We ran transition-state theory on r²SCAN+rVV10 on isolated Mn_ad on Ta(110) (biaxial tension, ε = 3%) (remark: not checked against measurements) and found that its rate per path of hopping in the easiest direction (25 °C) is 2e+06 s⁻¹, its rate per path of hopping in the easiest direction (100 °C) is 3.4e+07 s⁻¹, its rate per path of hopping in the easiest direction (250 °C) is 8.6e+08 s⁻¹ and its rate per path of hopping in the easiest direction (400 °C) is 5.2e+09 s⁻¹.
When an adsorbed Ti monomer on compressively strained Mo(110) (1.5%, biaxial) is calculated with transition-state theory on r²SCAN+rVV10 (remark: not checked against measurements), the rate per path of hopping in the easiest direction (25 °C) is 2.3e+06 s⁻¹, the rate per path of hopping in the easiest direction (100 °C) is 3.9e+07 s⁻¹, the rate per path of hopping in the easiest direction (250 °C) is 9.9e+08 s⁻¹ and the rate per path of hopping in the easiest direction (400 °C) is 6e+09 s⁻¹.
When an individual Cr atom on the (110) surface of Cu is calculated with transition-state theory on PBEsol with r²SCAN+rVV10's prefactor (remark: the same calculation in r2SCAN+rVV10 missed its lab check on barriers), the rate per path of hopping in the easiest direction (25 °C) is 1.6e+09 s⁻¹, the rate per path of hopping in the easiest direction (100 °C) is 6.7e+09 s⁻¹, the rate per path of hopping in the easiest direction (250 °C) is 3.4e+10 s⁻¹ and the rate per path of hopping in the easiest direction (400 °C) is 8.5e+10 s⁻¹.